Calculated properties

We ran DD-PBE0 on O interstitial defect in a low-density amorphous InGaZnO4 network (4.75 g cm⁻³) (at a site where it rests at charge 0 as a peroxide ion, with O bonded to Ga at 1.94 Å, Zn at 2.21 Å, and O bonded to Ga at 2.05 Å, In at 2.21 Å) (remark: a learned potential made the glass; not checked against measurements, and a related check on crystals missed; one site in one model; includes a lasting rearrangement of the glass) and found that its transition level below conduction band (0/-2) is 1.93 eV and its transition level above valence band (0/-2) is 2.32 eV.